DFT results

Compound  Case  Functional  Remark  Bader net atomic charge of the reacting O at the saddle point [e]  Bader net atomic charge of the reacting H at the saddle point [e]  Bader net atomic charge of the reacting Mo at the saddle point [e]  Bader net atomic charge of the reacting Cl at the saddle point [e]
amorphous SiO2 with 4.1 OH per nm²  reaction O-H* + MoCl5 → O-MoCl4* + HCl at a full inhibitor layer of pivalic acid (bound by tBuCOOH + OH* → C5H9O2* + H2O; 2.8 per nm²), 1.45 nm² cell  r2SCAN+rVV10  one patch of a glass that a learned potential made; the slab has a lower form  -1.40  0.44  2.22  -0.33